Simulation summary

Crystal, Symmetry, Case, Functional, Remark, Result, experiment
wurtzite gallium nitride, -, "neutral copper at an interstitial site (Cu_i), periodic cell with 36 atoms", DFT (r2SCAN), -, calculated max. energy gap near EF 1.580 eV; calculated HOMO-LUMO gap 0.000 eV, "undoped GaN (2H, P63mc): band gap = 3.4 eV"
Al4SnO8, C2/m, "lead substitutional on aluminum (Pb_Al) (6-fold site), 8.33% Pb-doped", HSE03, -, calculated max. energy gap near EF 2.392 eV; calculated HOMO-LUMO gap 0.795 eV; net spin magnetisation per cell 1 μB; largest atomic spin magnetic moment 0.158 μB, -
Fe2Se3O9, P6_3/m, "neutral iron vacancy defect (Vac_Fe), periodic cell with 28 atoms", hybrid DFT (HSE06), not the ground state; doubtful, calculated max. energy gap near EF 1.189 eV, -
GaAl5N6, Cm, "neutral Al interstitial, 36-atom cell", HSE06@PBE, -, calculated max. energy gap near EF 1.476 eV; calculated HOMO-LUMO gap 1.134 eV; net spin magnetisation per cell 1 μB; largest atomic spin magnetic moment 0.116 μB, -
CdZn5S3Se3, P3m1, "antimony substitutional on sulfur (Sb_S) (site 2 of 3), 1 out of 9", WC, "doubtful: the moment doesn't fit the electron count, so bands are partly filled on this k-mesh", calculated max. energy gap near EF 0.551 eV; calculated HOMO-LUMO gap 0.000 eV, -
ordered In0.5GaAl0.5O3, R3, "neutral antisite gallium on the aluminum sublattice (Ga_Al), periodic cell with 40 atoms", DFT (PBE), -, calculated max. energy gap near EF 2.332 eV; calculated HOMO-LUMO gap 2.332 eV, -
W2MoS4Se2, Cm, "neutral selenium vacancy defect (Vac_Se) (next to 1 Mo and 2 W), periodic cell with 27 atoms", GFN1-xTB (tight binding), -, calculated max. energy gap near EF 0.933 eV; calculated HOMO-LUMO gap 0.933 eV, -
ScGa3O6, R3, -, DFT-LDA, -, calculated max. energy gap near EF 2.967 eV; calculated HOMO-LUMO gap 2.967 eV, -
In3P2As, Cm, "neutral As vacancy, 30-atom cell", hybrid DFT (HSE06), -, calculated max. energy gap near EF 0.814 eV; calculated HOMO-LUMO gap 0.249 eV; largest atomic spin magnetic moment 0.061 μB, -
Mg2PtO4, Imma, -, vdW-DF, -, calculated max. energy gap near EF 1.239 eV; calculated HOMO-LUMO gap 1.239 eV, -
ordered Ge0.25Si0.75O2, P2/m, -, hybrid DFT (HSE06), -, calculated max. energy gap near EF 5.538 eV; calculated HOMO-LUMO gap 5.538 eV, -
LiScS2, R-3m, "oxygen substitutional on sulfur (O_S), 1 out of 26", B3LYP, -, calculated max. energy gap near EF 3.053 eV; calculated HOMO-LUMO gap 3.053 eV, -
silicon disulfide (SiS2), P2_1/c, -, B3LYP, -, calculated max. energy gap near EF 4.413 eV; calculated HOMO-LUMO gap 4.413 eV, -
ordered Mg0.4Zn0.6O, Cm, "aluminum substitutional on zinc (Al_Zn) (site 3 of 3), 1 out of 9", DFT (PBEsol), -, calculated max. energy gap near EF 1.598 eV; calculated HOMO-LUMO gap 0.000 eV, "Mg0.4Zn0.6O (alloy, wurtzite, P63mc): optical gap = 4.35 eV (film, 298 K, direct-gap plot, excitonic edge, barrier layer, optical transmittance)"
ordered Na0.5Li0.5NbO3, R3, -, PBE0@PBE, -, calculated max. energy gap near EF 5.831 eV; calculated HOMO-LUMO gap 5.831 eV, -
ordered KTa0.5Nb0.5O3, Pm, -, DFT (PBE), -, calculated max. energy gap near EF 1.877 eV; calculated HOMO-LUMO gap 1.877 eV, KTa0.5Nb0.5O3 (alloy): band gap = 3.6 eV